DFT results

tetragonal Sr$_{2}$AsH [P4/mmm], germanium-for-arsenic substitution (GeAs), biaxially strained by -1% in the ordered crystal's own (001) plane, 1 out of 8
functional: PBE
lattice constant a: 5.045 Å
lattice constant c: 4.093 Å
mean distance from the doped site to its 8 nearest neighbours: 3.250 Å
change in volume per atom: -0.825 %

trigonal W$_{2}$Mo$_{2}$S$_{5}$Se$_{3}$ [P3m1], bromine-for-selenium substitution (BrSe) (site 2 of 3), sublattice concentration 1/9
functional: r2SCAN+D3(BJ)
lattice constant a: 3.213 Å
lattice constant c: 25.29 Å
mean distance from the doped site to its 3 nearest neighbours: 2.639 Å
change in volume per atom: 0.000 %

MoSiC2 [P3m1]
functional: PBEsol
lattice constant a: 3.088 Å
lattice constant c: 16.66 Å

CrNb2CN2 [Immm]
functional: PBEsol
lattice constant a: 3.064 Å
lattice constant b: 4.282 Å
lattice constant c: 9.195 Å
density: 7.649 g/cm³
mean distance to the nearest neighbour: 2.115 Å
shortest distance between two atoms: 2.101 Å

c-BAs, germanium-for-boron substitution (GeB), sublattice concentration 1/27
functional: PBE
lattice constant a: 4.844 Å
mean distance from the doped site to its 4 nearest neighbours: 2.337 Å
change in volume per atom: 2.179 %

trigonal CdZn$_{5}$STe$_{5}$ [P3m1], aluminum-for-cadmium substitution (AlCd), sublattice concentration 1/4
functional: r2SCAN
lattice constant a: 4.281 Å
lattice constant c: 21.21 Å
mean distance from the doped site to its 4 nearest neighbours: 2.666 Å
change in volume per atom: -0.129 %

monoclinic In$_{4}$Te$_{2}$SeS [Pm]
functional: PBE+D3(BJ)
lattice constant a: 7.136 Å
lattice constant b: 4.135 Å
lattice constant c: 8.861 Å
density: 5.396 g/cm³
mean distance to the nearest neighbour: 2.670 Å
β of the conventional cell: 103.7 °

Bi2O2Se [I4/mmm], As substituting for Se, 1 in 5
functional: PBE
lattice constant a: 3.921 Å
lattice constant c: 12.53 Å
mean distance from the doped site to its 20 nearest neighbours: 3.582 Å
change in volume per atom: 0.680 %

BaCuO2 [Cmcm]
functional: r2SCAN
lattice constant a: 3.958 Å
lattice constant b: 16.50 Å
lattice constant c: 4.036 Å

hexagonal YH3O3 [P63/m]
functional: PBEsol
lattice constant a: 6.227 Å
lattice constant c: 3.490 Å
density: 3.965 g/cm³
mean distance to the nearest neighbour: 1.180 Å
mean distance from Y to its 15 nearest neighbours: 2.532 Å
expt.: a = 6.245, c = 3.53 Å (hexagonal), density 3.81 g/cm³ (hexagonal)

orthorhombic PtPdSi$_{2}$ (platinum palladium silicide) [Pmn2$_{1}$]
functional: PBE
lattice constant a: 3.562 Å
lattice constant b: 5.627 Å
lattice constant c: 6.072 Å
density: 9.761 g/cm³
mean distance to the nearest neighbour: 2.445 Å
shortest distance between two atoms: 2.435 Å

rhombohedral HfSiC$_{2}$ [R3m], ε$_{biaxial}$ = +2.25%, strain plane (0001) in the ordered-cell basis
functional: PBE
lattice constant a: 3.384 Å
lattice constant c: 16.59 Å

rhombohedral SnSi$_{6}$C$_{7}$ [R3m]
functional: PBEsol
lattice constant a: 3.149 Å
lattice constant c: 54.29 Å

rhombohedral Zr$_{4}$C$_{3}$N [R$\bar{3}$m], boron-for-carbon substitution (BC) (site 1 of 2), 8.33% B doping
functional: PBE
lattice constant a: 3.322 Å
lattice constant c: 32.51 Å
mean distance from the doped site to its 6 nearest neighbours: 2.369 Å
change in volume per atom: 0.634 %

monoclinic ordered Mg$_{0.2}$Zn$_{0.8}$O [Cm], aluminum-for-zinc substitution (AlZn) (site 3 of 4), sublattice concentration 1/12
functional: PBE
lattice constant a: 10.83 Å
lattice constant b: 3.273 Å
lattice constant c: 7.988 Å
mean distance from the doped site to its 4 nearest neighbours: 1.811 Å
change in volume per atom: -0.191 %

orthorhombic HfTi$_{2}$N$_{3}$ (hafnium titanium nitride) [Immm]
functional: PBE
lattice constant a: 3.088 Å
lattice constant b: 4.362 Å
lattice constant c: 9.250 Å

romarchite (SnO)
functional: PBE+D3(BJ)
lattice constant a: 3.834 Å
lattice constant c: 4.731 Å
density: 6.433 g/cm³
mean distance to the nearest neighbour: 2.241 Å
mean spacing of the layers: 4.731 Å
expt.: a = 3.793 Å (litharge type (B10)), density 6.45 g/cm³ (given as specific gravity)

tetragonal ThPd$_{2}$Si$_{2}$ (thorium palladium silicide) [I4/mmm]
functional: r2SCAN
lattice constant a: 4.219 Å
lattice constant c: 10.02 Å
density: 9.328 g/cm³
mean distance to the nearest neighbour: 2.585 Å
shortest distance between two atoms: 2.368 Å

rhombohedral La$_{2}$FeAlO$_{6}$ (lanthanum iron aluminum oxide) [R$\bar{3}$], silicon-for-aluminum substitution (SiAl), sublattice concentration 1/4
functional: PBEsol
lattice constant a: 5.435 Å
lattice constant c: 13.10 Å
mean distance from the doped site to its 6 nearest neighbours: 1.805 Å
change in volume per atom: -1.950 %

trigonal WMoS$_{3}$Te [P3m1], ε$_{biaxial}$ = +3%, strain plane (0001) in the ordered-cell basis
functional: PBE+D3(BJ)
lattice constant a: 3.327 Å
lattice constant c: 12.40 Å

Zr3WMo2N6 [P1]
functional: r2SCAN
lattice constant a: 5.146 Å
lattice constant b: 5.146 Å
lattice constant c: 6.528 Å

CuAl$_{2}$O$_{4}$ spinel
functional: PBEsol
lattice constant a: 8.087 Å
density: 4.559 g/cm³
mean distance to the nearest neighbour: 1.919 Å
mean distance from Cu to its 4 nearest neighbours: 1.949 Å
expt.: a = 8.09 Å (H1_1 (spinel type), diffraction), density 4.625 g/cm³ (spinel, X-ray density)

cubic Nb$_{2}$Cd$_{3}$P$_{4}$ (niobium cadmium phosphide) [P$\bar{4}$3m], silver-for-cadmium substitution (AgCd), sublattice concentration 1/12
functional: r2SCAN
lattice constant a: 5.828 Å
mean distance from the doped site to its 4 nearest neighbours: 2.462 Å
change in volume per atom: -0.519 %

orthorhombic BaZrTe$_{6}$ (barium zirconium telluride) [Amm2]
functional: PBE+D3(BJ)
lattice constant a: 4.309 Å
lattice constant b: 4.323 Å
lattice constant c: 26.02 Å
density: 6.811 g/cm³
mean distance to the nearest neighbour: 3.085 Å
mean spacing of the layers: 13.01 Å